Compound & System & Theory & Remark & Iridium–nitrogen distance for the 3 closest nitrogen neighbors [Å] & k$_{stretch}$(Ir–N) for the 3 nearest N atoms [eV/Å²] & Interatomic distance r(Ir–N) to the 4th closest N atom [Å] & Spring constant along the line from iridium to the 4th closest nitrogen atom [eV/Å²] \\
\hline
w-AlN & Ir substitutional on Al (Ir$_{\mathrm{Al}}$), in the q = +2 charge state & GGA-PBEsol & from a small supercell, whose images affect the defect strongly & 1.92 & 16.2 & 2.03 & 9.2 \\